compound; space group; system; method; result
FeOsSb3As; Pm; substitutional P impurity at the Sb site (PSb) (next to 2 Fe, 1 Os and 3 Sb), P doping level: 8.33%; PBEsol; "density of states within about 0.4 eV of the Fermi level 0.416 states/eV per atom; spin polarisation near the Fermi level -0.98 %; net spin moment of the cell 0.709 μB; largest spin moment on one atom 0.443 μB"
BaPtP; P213; neutral O interstitial, 24-atom cell; PBEsol; density of states within about 0.4 eV of the Fermi level 0.374 states/eV per atom
TaNbC2 (tantalum niobium carbide); P-6m2; substitutional Bi impurity at the Ta site (BiTa), 1 in every 8 substituted; PBE; density of states within about 0.4 eV of the Fermi level 0.321 states/eV per atom
MnFePd6; Fm-3m; neutral Pd-on-Mn antisite, 32-atom cell; r2SCAN; "density of states within about 0.4 eV of the Fermi level 0.734 states/eV per atom; spin polarisation near the Fermi level -40.00 %; net spin moment of the cell 33.77 μB; largest spin moment on one atom 4.162 μB"